Calculated properties

Crystal  Symmetry  System  experiment  Theory  Remark  Result
rhombohedral Sn4WSe10  R3m  -  -  r²SCAN+rVV10  -  ρ 6.571 g/cc; average nearest-neighbor distance 2.707 angstrom; lattice parameter along the a axis 3.670 angstrom; unit-cell edge length c 94.17 angstrom; ⟨d⟩ from the Sn site to its 6 NNs 2.728 angstrom
tetragonal calcium orthostannate  I4/mmm  -  -  r2SCAN  -  ρ 4.527 g/cc; average nearest-neighbor distance 2.069 angstrom; lattice parameter along the a axis 4.008 angstrom; unit-cell edge length c 12.00 angstrom; ⟨d⟩ from the Sn site to its 6 NNs 2.018 angstrom
MoCo3  P4/mmm  -  -  PBEsol  -  ρ 9.812 g/cc; average nearest-neighbor distance 2.478 angstrom; lattice parameter along the a axis 2.580 angstrom; unit-cell edge length c 13.87 angstrom; ⟨d⟩ from the Mo site to its 8 NNs 2.586 angstrom
tetragonal Rh5Au  P4/mmm  -  -  PBEsol  -  ρ 13.99 g/cc; average nearest-neighbor distance 2.654 angstrom; lattice parameter along the a axis 2.704 angstrom; unit-cell edge length c 11.56 angstrom; ⟨d⟩ from the Au site to its 12 NNs 2.787 angstrom
ZnCu2In2S5  P1  -  -  r2SCAN  -  ρ 4.625 g/cc; average nearest-neighbor distance 2.333 angstrom; lattice parameter along the a axis 6.731 angstrom; cell length b 6.732 angstrom; unit-cell edge length c 10.33 angstrom; ⟨d⟩ from the Zn site to its 4 NNs 2.349 angstrom
tetragonal Cu2CdGeTe4  I-4  -  Cu2CdGeTe4 (stannite, I-42m): density 6.12 g/cm³ (300 K, X-ray)  r2SCAN  -  ρ 5.938 g/cc; average nearest-neighbor distance 2.608 angstrom; lattice parameter along the a axis 6.125 angstrom; unit-cell edge length c 12.26 angstrom; ⟨d⟩ from the Cd site to its 4 NNs 2.809 angstrom
Sn4SiC3  R3m  -  -  r2SCAN  -  ρ 6.185 g/cc; average nearest-neighbor distance 2.114 angstrom; lattice parameter along the a axis 3.113 angstrom; unit-cell edge length c 51.72 angstrom; first-shell ⟨d⟩ at the Sn site 2.572 angstrom
cubic titanium  Pm-3n  -  Ti (phase not stated): density 4510 kg/m³, or 4.51 g/cm³ (100 K)  r2SCAN  -  ρ 4.478 g/cc; average nearest-neighbor distance 2.686 angstrom; lattice parameter along the a axis 5.217 angstrom; first-shell ⟨d⟩ at the Ti site 3.006 angstrom
trigonal RbMgCrCl6  P312  ↑↓↑↓ spin stacking of (10-11) planes  -  r2SCAN  -  ρ 2.454 g/cc; average nearest-neighbor distance 2.476 angstrom
monoclinic TiRu2Al5  Cm  -  -  r2SCAN  -  ρ 5.359 g/cc; average nearest-neighbor distance 2.596 angstrom; lattice parameter along the a axis 19.18 angstrom; cell length b 2.900 angstrom; unit-cell edge length c 4.334 angstrom; lattice parameter β (conventional cell) 98.28 degrees
tetragonal MoW3Co8  P-4m2  -  -  r2SCAN  -  ρ 12.58 g/cc; average nearest-neighbor distance 2.487 angstrom; lattice parameter along the a axis 4.706 angstrom; unit-cell edge length c 6.667 angstrom; ⟨d⟩ from the Mo site to its 16 NNs 2.792 angstrom
Ga2O3  Pbcn  -  Ga2O3 (hexagonal): density 6440 kg/m³, or 6.44 g/cm³  r2SCAN  -  ρ 6.585 g/cc; average nearest-neighbor distance 1.941 angstrom; lattice parameter along the a axis 7.363 angstrom; cell length b 5.011 angstrom; unit-cell edge length c 5.124 angstrom; shortest interatomic distance involving Ga 1.935 angstrom
Sn4Cd2STe5  P3m1  -  -  r2SCAN  -  ρ 6.420 g/cc; average nearest-neighbor distance 3.055 angstrom; lattice parameter along the a axis 4.389 angstrom; unit-cell edge length c 21.23 angstrom; ⟨d⟩ from the Cd site to its 6 NNs 3.012 angstrom
tetragonal Cu3BiO4  I-42m  -  -  r2SCAN  -  ρ 8.209 g/cc; average nearest-neighbor distance 2.041 angstrom; lattice parameter along the a axis 5.439 angstrom; unit-cell edge length c 6.340 angstrom; ⟨d⟩ from the O site to its 3 NNs 1.998 angstrom
orthorhombic calcium zirconate  Amm2  -  CaZrO3 (perovskite type, Pnma): density 4.621 g/cm³ (X-ray cell volume)  PBEsol  -  ρ 4.271 g/cc; average nearest-neighbor distance 2.059 angstrom; lattice parameter along the a axis 4.056 angstrom; cell length b 5.726 angstrom; unit-cell edge length c 6.003 angstrom; ⟨d⟩ from the Ca site to its 5 NNs 2.484 angstrom
orthorhombic Sn2AsP  Amm2  -  -  r2SCAN  -  ρ 5.985 g/cc; average nearest-neighbor distance 2.659 angstrom; lattice parameter along the a axis 16.40 angstrom; cell length b 5.557 angstrom; unit-cell edge length c 6.272 angstrom; ⟨d⟩ from the Sn site to its 5 NNs 2.770 angstrom
Nb2Cu3Ti  P63/mmc  -  -  PBEsol  -  ρ 8.320 g/cc; average nearest-neighbor distance 2.563 angstrom; lattice parameter along the a axis 4.886 angstrom; unit-cell edge length c 8.192 angstrom; ⟨d⟩ from the Ti site to its 6 NNs 2.508 angstrom
triclinic ZnAl2S2TeSe  P1  -  -  HSE06  -  ρ 3.826 g/cc; average nearest-neighbor distance 2.348 angstrom; lattice parameter along the a axis 5.564 angstrom; cell length b 5.599 angstrom; unit-cell edge length c 6.556 angstrom; ⟨d⟩ from the Al site to its 4 NNs 2.385 angstrom
MoRu  R-3m  -  -  r2SCAN  -  ρ 11.17 g/cc; average nearest-neighbor distance 2.746 angstrom; lattice parameter along the a axis 2.746 angstrom; unit-cell edge length c 13.45 angstrom; ⟨d⟩ from the Ru site to its 12 NNs 2.746 angstrom
KCdGeO3F  P-6m2  -  -  r2SCAN  -  ρ 4.017 g/cc; average nearest-neighbor distance 1.956 angstrom; lattice parameter along the a axis 5.701 angstrom; unit-cell edge length c 4.275 angstrom; ⟨d⟩ from the Cd site to its 2 NNs 2.138 angstrom
orthorhombic Hg5Se2Te3  Immm  -  -  r2SCAN  -  ρ 9.652 g/cc; average nearest-neighbor distance 2.914 angstrom; lattice parameter along the a axis 4.176 angstrom; cell length b 6.014 angstrom; unit-cell edge length c 21.15 angstrom; ⟨d⟩ from the Hg site to its 6 NNs 2.985 angstrom
half-Heusler NiMnSb  -  biaxially strained by +0.75% in the (001) plane  unstrained NiMnSb (C1_b half-Heusler, F-43m): density 7530 kg/m³  PBEsol  -  ρ 7.873 g/cc; average nearest-neighbor distance 2.526 angstrom; minimum first-shell coordination distance d_min of Ni 2.526 angstrom; longest Ni–X distance (X = first-shell neighbor) 2.526 angstrom; strain component in the direction normal to (001) -0.736 %
tetragonal La2Pd3ZnSb4  P-4m2  -  -  PBEsol  -  ρ 8.490 g/cc; average nearest-neighbor distance 2.791 angstrom; lattice parameter along the a axis 4.581 angstrom; unit-cell edge length c 10.71 angstrom; first-shell ⟨d⟩ at the Pd site 2.663 angstrom
orthorhombic Co5CuIn6  Cmmm  -  -  PBEsol  -  ρ 9.764 g/cc; average nearest-neighbor distance 2.661 angstrom; lattice parameter along the a axis 4.376 angstrom; cell length b 13.15 angstrom; unit-cell edge length c 6.187 angstrom; ⟨d⟩ from the In site to its 14 NNs 2.859 angstrom
trigonal V6N  P-31m  -  -  PBEsol  -  ρ 6.245 g/cc; average nearest-neighbor distance 1.956 angstrom; lattice parameter along the a axis 4.631 angstrom; unit-cell edge length c 4.577 angstrom; first-shell ⟨d⟩ at the V site 1.956 angstrom
orthorhombic calcium tetraborate  Cmcm  -  -  PBEsol  -  ρ 3.274 g/cc; average nearest-neighbor distance 1.523 angstrom; lattice parameter along the a axis 11.03 angstrom; cell length b 6.905 angstrom; unit-cell edge length c 5.205 angstrom; ⟨d⟩ from the Ca site to its 5 NNs 2.284 angstrom
rhombohedral CsTcF6  R-3m  biaxially strained by +3% in the (0001) plane  -  r2SCAN  -  ρ 3.856 g/cc; average nearest-neighbor distance 2.050 angstrom; minimum first-shell coordination distance d_min of F 1.878 angstrom; longest F–X distance (X = first-shell neighbor) 1.878 angstrom
monoclinic NbV8Mo  C2/m  -  -  r2SCAN  -  ρ 7.093 g/cc; average nearest-neighbor distance 2.533 angstrom; lattice parameter along the a axis 12.49 angstrom; cell length b 4.252 angstrom; unit-cell edge length c 5.317 angstrom; lattice parameter β (conventional cell) 98.52 degrees
Fe5Ge2Si  Fmmm  -  -  PBEsol  not the ground state  ρ 8.550 g/cc; average nearest-neighbor distance 2.411 angstrom; lattice parameter along the a axis 5.619 angstrom; cell length b 5.622 angstrom; unit-cell edge length c 11.13 angstrom; ⟨d⟩ from the Ge site to its 14 NNs 2.592 angstrom
rhombohedral Zr3FeSe6  R-3  -  -  r2SCAN  -  ρ 5.899 g/cc; average nearest-neighbor distance 2.646 angstrom; lattice parameter along the a axis 6.511 angstrom; unit-cell edge length c 18.48 angstrom; ⟨d⟩ from the Fe site to its 6 NNs 2.619 angstrom
tetragonal AgCu2PO4  I-42m  -  -  r2SCAN  -  ρ 5.827 g/cc; average nearest-neighbor distance 1.796 angstrom; lattice parameter along the a axis 5.030 angstrom; unit-cell edge length c 7.434 angstrom; ⟨d⟩ from the O site to its 4 NNs 2.047 angstrom
tetragonal Ni2PdCuIn8  P422  -  -  r2SCAN  -  ρ 8.719 g/cc; average nearest-neighbor distance 2.709 angstrom; lattice parameter along the a axis 6.535 angstrom; unit-cell edge length c 5.378 angstrom; ⟨d⟩ from the Pd site to its 10 NNs 2.815 angstrom